r²SCAN run on a-GaZnO (Ga:Zn = 1:2), O atom (bonded to 1 Ga and 3 Zn; 3.35 Å from the defect) at interstitial H (charge -1; as a hydroxyl; nearest metals Zn at 2.3 Å, Zn at 2.4 Å, Zn at 2.6 Å, Zn at 2.7 Å and Ga at 3.0 Å) (remark: such values missed their lab check; a learned potential made the glass; metals trap two of the electrons, and in HSE06 such forms are almost never as stable as charge +1; includes a lasting rearrangement of the glass; the sign means little, as η is near 1) finished: C_Q (e²qQ/h) of ¹⁷O = 3.04 MHz, quadrupolar asymmetry = 0.93
HSE06 on r2SCAN geometries run on a-InGaZnO (In:Ga:Zn = 1:3:6), O atom (bonded to 1 Ga and 3 Zn at 1.87 to 2.03 Å), pristine, quenched model 8 (remark: such values missed their lab check; a learned potential made the glass) finished: C_Q (e²qQ/h) of ¹⁷O = -2.22 MHz
HSE06 on r2SCAN geometries run on a-InZnO (In:Zn = 1:2), O atom (bonded to 4 Zn; 3.29 Å from the defect) at an O vacancy (charge 0; the missing O was bonded to 1 In and 3 Zn; nearest metals Zn at 1.7 Å, Zn at 1.8 Å, In at 2.2 Å, Zn at 2.7 Å and In at 3.0 Å) (remark: such values missed their lab check; a learned potential made the glass; it may ionize in a larger cell; includes a lasting rearrangement of the glass) finished: C_Q (e²qQ/h) of ¹⁷O = 1.87 MHz
HSE06 on r2SCAN geometries run on amorphous In-Ga-Zn oxide (In:Ga:Zn = 2:1:2), O atom (bonded to 1 In and 3 Zn; 3.28 Å from the defect) at an O vacancy (charge 0; the missing O was bonded to 1 In, 1 Ga and 1 Zn; nearest metals Ga at 1.7 Å, Zn at 1.8 Å, Zn at 2.6 Å, In at 2.9 Å and Ga at 3.7 Å) (remark: such values missed their lab check; a learned potential made the glass) finished: C_Q (e²qQ/h) of ¹⁷O = -3.00 MHz
HSE06 on r2SCAN geometries run on a-InGaZnO (In:Ga:Zn = 2:1:3), O atom (neighbours Zn at 1.85 Å (which has 4 O), Zn at 1.91 Å (4 O), Zn at 1.94 Å (4 O); 3.01 Å from the defect) at an O vacancy holding one H (charge -1; as H on metal; the missing O was bonded to 2 In, 1 Ga and 1 Zn; nearest metals In at 2.0 Å, In at 2.2 Å, Zn at 2.5 Å, Ga at 3.0 Å and Zn at 3.1 Å) (remark: such values missed their lab check; a learned potential made the glass; metals trap two of the electrons, and in HSE06 such forms are almost never as stable as charge +1) finished: C_Q (e²qQ/h) of ¹⁷O = 5.98 MHz, quadrupolar asymmetry = 0.25
HSE06 on r2SCAN geometries run on a-InGaO (In:Ga = 1:1), O atom (bonded to 1 In and 2 Ga; 3.78 Å from the defect) at an O vacancy (charge +2; the missing O was bonded to 3 Ga; nearest metals Ga at 2.2 Å, Ga at 2.2 Å, Ga at 2.8 Å, Ga at 2.9 Å and Ga at 3.5 Å) (remark: such values missed their lab check; a learned potential made the glass) finished: C_Q (e²qQ/h) of ¹⁷O = 4.96 MHz
r²SCAN run on a-InGaO (In:Ga = 1:5), O atom (bonded to 3 Ga; 2.88 Å from the defect) (the higher in coupling of 2 such) at an O vacancy holding two H (charge 0; as two H on metals; the missing O was bonded to 3 Ga; nearest metals Ga at 1.9 Å, Ga at 1.9 Å, Ga at 2.1 Å, Ga at 3.1 Å and Ga at 3.6 Å) (remark: such values missed their lab check; a learned potential made the glass) finished: C_Q (e²qQ/h) of ¹⁷O = 6.05 MHz, quadrupolar asymmetry = 0.27
HSE06 on r2SCAN geometries run on a-GaZnO (Ga:Zn = 1:1), O atom (bonded to 3 Ga at 1.86 to 1.90 Å) (the lower in coupling of 2 such), pristine, quenched model 3 (remark: such values missed their lab check; a learned potential made the glass) finished: C_Q (e²qQ/h) of ¹⁷O = 6.10 MHz
HSE06 on r2SCAN geometries run on a-InGaZnO (In:Ga:Zn = 1:4:1), O atom (bonded to 2 In and 1 Ga at 1.91 to 2.16 Å), pristine, quenched model 3 (remark: such values missed their lab check; a learned potential made the glass) finished: C_Q (e²qQ/h) of ¹⁷O = 4.96 MHz
HSE06 on r2SCAN geometries run on a-InGaZnO (In:Ga:Zn = 3:2:1), O atom (bonded to 1 In and 2 Ga at 1.79 to 2.12 Å) (the higher in coupling of 2 such), pristine, quenched model 4 (remark: such values missed their lab check; a learned potential made the glass) finished: C_Q (e²qQ/h) of ¹⁷O = 6.65 MHz
LAK on r2SCAN geometries run on a-InGaZnO (In:Ga:Zn = 1:3:2), O atom (bonded to 1 In, 1 Ga and 1 Zn; 3.51 Å from the defect) at an O vacancy (charge +2; the missing O was bonded to 1 In, 1 Ga and 2 Zn; nearest metals Ga at 2.0 Å, Zn at 2.1 Å, Zn at 2.5 Å, In at 2.7 Å and Ga at 3.5 Å) (remark: such values missed their lab check; a learned potential made the glass; includes a lasting rearrangement of the glass) finished: C_Q (e²qQ/h) of ¹⁷O = 3.81 MHz
HSE06 on r2SCAN geometries run on a-InGaZnO (In:Ga:Zn = 2:3:1), O atom (bonded to 1 In, 1 Ga and 1 Zn at 1.86 to 2.13 Å), pristine, quenched model 6 (remark: such values missed their lab check; a learned potential made the glass) finished: C_Q (e²qQ/h) of ¹⁷O = -2.02 MHz
HSE06 on r2SCAN geometries run on a-InZnO (In:Zn = 1:1), O atom (bonded to 2 In and 1 Zn at 1.89 to 2.12 Å), pristine, quenched model 6 (remark: such values missed their lab check; a learned potential made the glass) finished: C_Q (e²qQ/h) of ¹⁷O = 4.19 MHz
r²SCAN run on amorphous In-Zn oxide (In:Zn = 1:5), O atom (bonded to 4 Zn; 3.19 Å from the defect) at interstitial H (charge +1; as a hydroxyl; nearest metals Zn at 2.3 Å, Zn at 2.4 Å, Zn at 2.8 Å, Zn at 2.8 Å and Zn at 2.8 Å) (remark: such values missed their lab check; a learned potential made the glass) finished: C_Q (e²qQ/h) of ¹⁷O = 2.19 MHz, quadrupolar asymmetry = 0.70
r²SCAN run on amorphous In-Ga-Zn oxide (In:Ga:Zn = 4:1:1), O atom (bonded to 1 In, 1 Ga and 1 Zn at 1.82 to 2.10 Å), defect-free, quenched sample 5 (remark: such values missed their lab check; a learned potential made the glass) finished: C_Q (e²qQ/h) of ¹⁷O = 4.69 MHz, quadrupolar asymmetry = 0.48
r²SCAN run on a-InZnO (In:Zn = 2:1), O atom (bonded to 3 In and 1 Zn; 3.06 Å from the defect) at an O vacancy holding two H (charge 0; as two H on metals; the missing O was bonded to 3 In and 1 Zn; nearest metals In at 2.0 Å, In at 2.1 Å, In at 2.4 Å, Zn at 2.7 Å and In at 3.3 Å) (remark: such values missed their lab check; a learned potential made the glass) finished: C_Q (e²qQ/h) of ¹⁷O = -3.51 MHz, quadrupolar asymmetry = 0.36
HSE06 on r2SCAN geometries run on amorphous Ga-Zn oxide (Ga:Zn = 2:1), O atom (bonded to 3 Zn; 2.96 Å from the defect) at interstitial H (charge -1; as H on metal; nearest metals Ga at 1.6 Å, Zn at 1.8 Å, Zn at 3.0 Å, Ga at 3.4 Å and Ga at 3.4 Å) (remark: such values missed their lab check; a learned potential made the glass; usually not the lowest form at this charge) finished: C_Q (e²qQ/h) of ¹⁷O = -2.48 MHz
LAK on r2SCAN geometries run on a-InGaZnO (In:Ga:Zn = 10:1:1), O atom (bonded to 4 In; 2.52 Å from the defect) at interstitial H (charge -1; as H on metal; nearest metals In at 1.8 Å, Ga at 2.3 Å, In at 2.9 Å, In at 2.9 Å and In at 3.7 Å) (remark: such values missed their lab check; a learned potential made the glass; usually not the lowest form at this charge; the sign means little, as η is near 1) finished: C_Q (e²qQ/h) of ¹⁷O = -3.31 MHz
HSE06 on r2SCAN geometries run on a-InGaO (In:Ga = 2:1), O atom (bonded to 3 In and 1 Ga; 2.96 Å from the defect) at an O vacancy holding one H (charge +1; as H on metal; the missing O was bonded to 4 In; nearest metals In at 2.0 Å, In at 2.2 Å, In at 2.3 Å, In at 2.6 Å and In at 3.6 Å) (remark: such values missed their lab check; a learned potential made the glass) finished: C_Q (e²qQ/h) of ¹⁷O = 2.10 MHz
r²SCAN run on amorphous In-Ga oxide (In:Ga = 1:2), O atom (bonded to 1 In and 2 Ga; 3.65 Å from the defect) at an O vacancy (charge +2; the missing O was bonded to 1 In and 2 Ga; nearest metals Ga at 1.8 Å, In at 2.1 Å, Ga at 2.6 Å, Ga at 3.2 Å and In at 3.3 Å) (remark: such values missed their lab check; a learned potential made the glass; includes a lasting rearrangement of the glass) finished: C_Q (e²qQ/h) of ¹⁷O = 5.10 MHz, quadrupolar asymmetry = 0.55
LAK on r2SCAN geometries run on amorphous Ga2O3, O atom (bonded to 3 Ga; 2.55 Å from the defect) (the lower in coupling of 2 such) at an O vacancy holding one H (charge +1; as H on metal; the missing O was bonded to 3 Ga; nearest metals Ga at 1.9 Å, Ga at 2.1 Å, Ga at 2.1 Å, Ga at 3.0 Å and Ga at 3.2 Å) (remark: such values missed their lab check; a learned potential made the glass) finished: C_Q (e²qQ/h) of ¹⁷O = 4.37 MHz
r²SCAN run on a-InGaZnO (In:Ga:Zn = 1:2:1), O atom (bonded to 1 In and 2 Ga; 2.78 Å from the defect) at an O vacancy (charge +2; the missing O was bonded to 2 Ga and 1 Zn; nearest metals Zn at 2.1 Å, Ga at 2.3 Å, Ga at 2.9 Å, Ga at 3.0 Å and Zn at 3.7 Å) (remark: such values missed their lab check; a learned potential made the glass) finished: C_Q (e²qQ/h) of ¹⁷O = 4.03 MHz, quadrupolar asymmetry = 0.52
r²SCAN run on a-InGaO (In:Ga = 3:1), O atom (bonded to 3 In; 3.56 Å from the defect) at interstitial H (charge -1; as H on metal; nearest metals Ga at 1.6 Å, In at 2.4 Å, In at 3.1 Å, In at 3.3 Å and Ga at 3.6 Å) (remark: such values missed their lab check; a learned potential made the glass; usually not the lowest form at this charge; includes a lasting rearrangement of the glass) finished: C_Q (e²qQ/h) of ¹⁷O = 5.31 MHz, quadrupolar asymmetry = 0.49
HSE06 on r2SCAN geometries run on a-InGaZnO (In:Ga:Zn = 3:1:1), O atom (bonded to 4 In; 3.52 Å from the defect) at interstitial H (charge -1; as a hydroxyl; nearest metals Ga at 2.6 Å, Ga at 2.7 Å, In at 2.7 Å, In at 2.8 Å and In at 3.2 Å) (remark: such values missed their lab check; a learned potential made the glass; metals trap two of the electrons, and in HSE06 such forms are almost never as stable as charge +1) finished: C_Q (e²qQ/h) of ¹⁷O = 2.64 MHz
r²SCAN run on a-GaZnO (Ga:Zn = 5:1), O atom (bonded to 2 Ga and 1 Zn; 2.80 Å from the defect) (the higher in coupling of 2 such) at interstitial H (charge -1; as H on metal; nearest metals Zn at 1.6 Å, Ga at 1.8 Å, Ga at 2.7 Å, Ga at 2.8 Å and Ga at 2.8 Å) (remark: such values missed their lab check; a learned potential made the glass; usually not the lowest form at this charge) finished: C_Q (e²qQ/h) of ¹⁷O = 5.27 MHz, quadrupolar asymmetry = 0.77
LAK on r2SCAN geometries run on a-InZnO (In:Zn = 1:3), O atom (bonded to 1 In and 3 Zn; 3.00 Å from the defect) at an O vacancy with one H 3.4 Å away (charge -1; as H on metal; the missing O was bonded to 4 Zn; the metals nearest to the vacant site are In at 1.8 Å, Zn at 1.9 Å, Zn at 1.9 Å, Zn at 2.7 Å and Zn at 3.1 Å) (remark: such values missed their lab check; a learned potential made the glass; it may ionize in a larger cell; metals trap two of the electrons, and in HSE06 such forms are almost never as stable as charge +1) finished: C_Q (e²qQ/h) of ¹⁷O = 2.06 MHz